Calculated properties

crystal  space group  theory  result
Ti2VSe4  C2/m  r²SCAN  V quadrupolar coupling constant CQ (absolute value) 0.706 MHz; frequency of the uppermost V NQR line 0.151 MHz
Pt2ZnIn  P4/mmm  r²SCAN  In quadrupolar coupling constant CQ (absolute value) 112 MHz; frequency of the uppermost In NQR line 18.6 MHz